First-principles data

Compound	Space group	Case	Theory	me* [m_e]
MgZn3Hg2S2Se4	Cm	-	DFT-PBEsol	0.07
LaScAg2Cd2P4	P3m1	1 + 1 superlattice	BEEF-vdW	0.62
Cs2BiSbTe4	Pm	m/n superlattice, m = 1, n = 1	rMS-RPBEl	0.15
PtSnO	Pca21	-	DFT-PBEsol	0.26